La1 Ni2 Sr1 (Amm2) | r2SCAN | L* value: 77 | CIELAB a*: 0.00 | b* coordinate in CIELAB colour space: -1 | C* (CIELAB color): 1
Ge4 Pt2 Y3 (C2/m) | r2SCAN | L* value: 73 | CIELAB a*: 2 | b* coordinate in CIELAB colour space: 6 | C* (CIELAB color): 7
Ge4 Ir1 La2 Rh1 (Amm2) | r2SCAN | L* value: 73 | CIELAB a*: 1 | b* coordinate in CIELAB colour space: 5 | C* (CIELAB color): 5
CaCu4As3 (P4/mmm) | r2SCAN | L* value: 70 | CIELAB a*: -5 | b* coordinate in CIELAB colour space: -2 | C* (CIELAB color): 5
PdPtP (Pnma) | r2SCAN | L* value: 78 | CIELAB a*: 3 | b* coordinate in CIELAB colour space: 2 | C* (CIELAB color): 4
Ba2 Sb2 Te1 (I4/mmm) | r2SCAN+rVV10 | L* value: 63 | CIELAB a*: 19 | b* coordinate in CIELAB colour space: 12 | C* (CIELAB color): 23
Au1 Ba1 Ge1 (P213) | r2SCAN | L* value: 70 | CIELAB a*: 2 | b* coordinate in CIELAB colour space: 3 | C* (CIELAB color): 4
B1 Co1 Ti1 (Pnma) | r2SCAN | L* value: 80 | CIELAB a*: 1 | b* coordinate in CIELAB colour space: 2 | C* (CIELAB color): 2
B4 Ir4 La1 (P42/n) | r2SCAN | L* value: 74 | CIELAB a*: -1 | b* coordinate in CIELAB colour space: 3 | C* (CIELAB color): 3
Mo2C (Pbcn) | r2SCAN | L* value: 81 | CIELAB a*: -3 | b* coordinate in CIELAB colour space: 1 | C* (CIELAB color): 3
Cl5 I1 (Pm) | r2SCAN+rVV10 | L* value: 50 | CIELAB a*: -3 | b* coordinate in CIELAB colour space: 1 | C* (CIELAB color): 3
Au1 In1 Pr1 (P-62m) | r2SCAN | L* value: 78 | CIELAB a*: 4 | b* coordinate in CIELAB colour space: 0.00 | C* (CIELAB color): 4
Ga2 La4 N1 (I4/mmm) | r2SCAN | L* value: 75 | CIELAB a*: 2 | b* coordinate in CIELAB colour space: 0.00 | C* (CIELAB color): 2
Cr1 Fe1 Nb2 (P4/mmm) | r2SCAN | L* value: 81 | CIELAB a*: 0.00 | b* coordinate in CIELAB colour space: -1 | C* (CIELAB color): 1
Pd5GeP (P4/mmm) | r2SCAN | L* value: 82 | CIELAB a*: -1 | b* coordinate in CIELAB colour space: 3 | C* (CIELAB color): 4
Ag1 Au1 Cu1 Ga1 (F-43m) | r2SCAN | L* value: 77 | CIELAB a*: 34 | b* coordinate in CIELAB colour space: 7 | C* (CIELAB color): 35
La2 Mg1 Ni4 Sb3 (P-4m2) | r2SCAN | L* value: 74 | CIELAB a*: -4 | b* coordinate in CIELAB colour space: 7 | C* (CIELAB color): 8
Ni3 Y2 (Fdd2) | r2SCAN | L* value: 80 | CIELAB a*: 1 | b* coordinate in CIELAB colour space: 3 | C* (CIELAB color): 4
Au1 Ba1 Sn1 (Imm2) | r2SCAN | L* value: 77 | CIELAB a*: -1 | b* coordinate in CIELAB colour space: 1 | C* (CIELAB color): 1
Ti2TaS6 (P-31m) | r2SCAN+rVV10 | L* value: 70 | CIELAB a*: -6 | b* coordinate in CIELAB colour space: 16 | C* (CIELAB color): 17
Pt9In2Ga (P4/mmm) | r2SCAN | L* value: 85 | CIELAB a*: -5 | b* coordinate in CIELAB colour space: 3 | C* (CIELAB color): 6
YIr2Al3 (P6/mmm) | r2SCAN | L* value: 69 | CIELAB a*: 4 | b* coordinate in CIELAB colour space: 5 | C* (CIELAB color): 7
In2 Pd4 Zn3 (C2/m) | r2SCAN | L* value: 80 | CIELAB a*: 7 | b* coordinate in CIELAB colour space: 13 | C* (CIELAB color): 15
Ru2GeAs (Pmc21) | r2SCAN | L* value: 75 | CIELAB a*: 1 | b* coordinate in CIELAB colour space: 2 | C* (CIELAB color): 2
Au1 Pd3 Y4 (Pmm2) | r2SCAN | L* value: 77 | CIELAB a*: -1 | b* coordinate in CIELAB colour space: 6 | C* (CIELAB color): 7
Ba1 La2 Mg1 (P4mm) | r2SCAN | L* value: 83 | CIELAB a*: 1 | b* coordinate in CIELAB colour space: 2 | C* (CIELAB color): 2
RhSb2 (Pnnm) | r2SCAN | L* value: 74 | CIELAB a*: 0.00 | b* coordinate in CIELAB colour space: -7 | C* (CIELAB color): 7
Mo4 Nb2 Si5 (Ibam) | r2SCAN | L* value: 77 | CIELAB a*: 1 | b* coordinate in CIELAB colour space: 2 | C* (CIELAB color): 2
C1 Ta1 V1 (P3m1) | r2SCAN | L* value: 77 | CIELAB a*: -1 | b* coordinate in CIELAB colour space: 1 | C* (CIELAB color): 1
Bi2 In5 Te1 (Cm) | r2SCAN+rVV10 | L* value: 88 | CIELAB a*: -2 | b* coordinate in CIELAB colour space: 1 | C* (CIELAB color): 2
Pt1 Sc2 Zn1 (P4/mmm) | r2SCAN | L* value: 75 | CIELAB a*: 4 | b* coordinate in CIELAB colour space: 12 | C* (CIELAB color): 13
Y6GeTe2S3 (C2/m) | r2SCAN | L* value: 60 | CIELAB a*: 6 | b* coordinate in CIELAB colour space: 0.00 | C* (CIELAB color): 6